Computed values

1T-tin(IV) sulfide, (0001)-plane biaxial strain: +2.4% / HSE06@PBE / calculated band gap: 1.76 eV [experiment: SnS2 (P-3m1): band gap = 2.1 eV (n-type)]
gallium(III) phosphide (GaP) (space group R-3m) / GFN1-xTB (tight binding) / transverse speed of sound in a polycrystal: 3.061 km/s / elastic Debye temperature: 353.6 K [experiment: GaP (F-43m): transverse speed of sound = 3.75 km/s; GaP (zincblende, F-43m): Debye temperature = 456 K]